[transition-state theory on rev-vdW-DF2//r2SCAN+rVV10] non-crystalline Si₃N₄ with 4.3 surface NH₂ and 4.3 surface NH per square nanometer, reaction [C5H7O2]* + MoO2Br2 → Br* + [C5H7O2]MoO2Br at a full inhibitor layer of acetylacetone (enol) (bound by Hacac + NH2* → C5H7O2* + NH3; 3.4 per nm²), less one molecule per cell,, 10 Pa gas pressure, 1.16 nm² cell (remark: not checked against measurements; its edge-sharing tetrahedra may be unusually reactive; one patch of a glass that a learned potential made; the slab has a lower form; with estimated vibrations): log10[k(400 °C)/s⁻¹] for the adsorbed precursor state reacting = -6.9
[transition-state theory on optB88-vdW//r2SCAN+rVV10] a-SiO₂ with an OH site density of 4.1 sites/nm², reaction Mo(CO)6 → Mo(CO)5* + CO at a full inhibitor layer of HCOOH (bound by HCOOH + OH* → CHO2* + H2O; 4.1 per nm²), less one molecule per cell,, 10 Pa gas pressure, 1.45 nm² cell (remark: not checked against measurements; one patch of a glass that a learned potential made; the slab has a lower form; with estimated vibrations): log10[k(250 °C)/s⁻¹] for the adsorbed precursor state reacting = -5.2